Simulation summary

Q: What does r2SCAN+rVV10//rev-vdW-DF2 give for the reaction AlHF* → AlH* + F* on Rh(111) (remark: the same calculation in rev-vdW-DF2 missed its lab check; a bond is so stretched that an adsorbate may be little more than its pieces; the slab's lower magnetic state isn't used)?
A: The transition-state energy relative to the adsorbed reactant is 2.43 eV.

Task: estimate the r2SCAN+rVV10//rev-vdW-DF2 result for the reaction Ru(CH2CHCHCH2)(PhEt)* → Ru(CH2CHCHCH2)* + PhEt* on Ru(10-11) (PhEt: ethylbenzene) (remark: the same calculation in rev-vdW-DF2 missed its lab check; the barrier may be too low, as DFT didn't follow the whole path; the barrier may be far too high, as the path may not begin at the reactant's lowest pose).
Answer: transition-state energy relative to the adsorbed reactant 0.49 eV and transition-state energy relative to the gas-phase reactant -5.20 eV

Q: What does RPBE//rev-vdW-DF2 give for HN(CH3)2(ads) → N(CH3)2(ads) + H(ads) on the Mo(111) surface?
A: The transition-state energy relative to the adsorbed reactant is 0.82 eV and the transition-state energy relative to the gas-phase reactant is 0.21 eV.